Computed values

With r2SCAN+rVV10, we obtain for one S atom on unsupported monolayer graphene containing a six-atom ring vacancy with substitutional O at its 6 edge sites (remark: assumes that the spin changes freely) a zero-point correction to the barrier to pass through the sheet from where it lands of -0.03 eV.
With r2SCAN+rVV10, we obtain for one Br atom on free-standing monovacancy (V_C) graphene (remark: the atom probably desorbs more easily than it passes) a zero-point correction to the barrier to pass through the sheet from where it lands of 0.02 eV.
With r2SCAN+rVV10, we obtain for a free-standing h-BN monolayer with one B vacancy and one Br atom on its surface (remark: the atom probably desorbs more easily than it passes) a zero-point correction to the barrier to pass through the sheet from where it lands of 0.01 eV.
Calculations on one Se atom on ML h-BN (freestanding, no defects) with r2SCAN+rVV10 (remark: bonds of the sheet break open; the atom probably desorbs more easily than it passes) yield a zero-point correction to the barrier to pass through the sheet from where it lands of 0.02 eV.